Simulation summary

## Ba(110) on Mo2C(111) (ζ-Fe2N structure)
r2SCAN+rVV10 results
ideal work of separation (W_sep): 1.95 J/m²
work of adhesion Wad (at most 2γ_metal): 0.80 J/m²
contact angle θ: 0 degrees
interfacial distance: 1.82 Å

## TiPdGe on Si(111)
r2SCAN with HSE06 band edges results
remark: this method failed its lab check
Schottky barrier to the conduction band: 0.64 eV
Schottky barrier to the valence band: 0.48 eV

## ZrPtGe(001)/Ba2ZnSb2(110)
r2SCAN+rVV10 results
shortest distance across the interface: 2.68 Å
interface dipole potential: 2.48 eV

## TiSi2(001) (C49 type) covered by Sb(0001)
r2SCAN+rVV10 results
ideal work of separation (W_sep): 0.85 J/m²
work of adhesion Wad (at most 2γ_metal): 0.60 J/m²
contact angle θ: 0 degrees
interfacial distance: 2.32 Å

## monolayer GaS on NiSi2(111)
r2SCAN+rVV10 results
unrelaxed separation energy per unit area: 0.288 J/m²
interlayer distance: 3.267 Å
work function Φ of the contact: 4.531 eV
vacuum level change (sheet-covered minus bare surface): -0.081 eV

## Na(110) on HfO2(001) (tetragonal zirconia structure)
r2SCAN+rVV10 with HSE06 band edges results
Schottky barrier to the conduction band: 1.01 eV

## AgInS2(103) with an AgGaS2(103) overlayer
r2SCAN+rVV10 with HSE06 band edges results
remark: not checked against measurements
ΔEv (AgGaS2 relative to AgInS2): -0.09 eV
ΔEc (AgGaS2 relative to AgInS2): 0.73 eV

## SiO2(101) [P4_12_12]/MnTiO3(0001)
r2SCAN+rVV10 results
separation work: 1.25 J/m²
shortest distance across the interface: 1.79 Å
interface dipole potential: 3.65 eV